Computed values

Sc on Nb's site at the 1/2⟨111⟩ edge dislocation in niobium metal in Im3̄m (b = 1/2⟨111⟩, line direction ⟨112⟩, slip plane (110), defect spacing of 8.0 Å along the line) was studied in DFT (PBEsol), where its distance from Sc to its nearest atom (at the core) equals 2.88 Å, its Löwdin charge of Sc (at the core) equals 0.37 e, its distance of its best site from the core's centre equals 1.8 Å and its excess Voronoi volume of its best site in the clean core equals 12.2 %.